First-principles data

## SnGe2SiO8 (space group Cmmm, No. 65)
GGA-PBEsol results
E_f: -1.99 eV atom⁻¹

## Mn3Co6Ga2Sn (space group P-3m1)
GGA-PBEsol results
E_f: -0.20 eV atom⁻¹

## Mo2S3Se (space group P-6m2), P-6m2 order with 20% unlike pairs
DFT-LDA results
remark: doubtful: it includes the strain energy of another functional's geometry
E_f: -1.06 eV atom⁻¹

## Hf2Mo3SiCN3 (space group Imm2, No. 44)
PET-MAD-S 1.6 (machine-learned potential) results
E_f: -0.63 eV atom⁻¹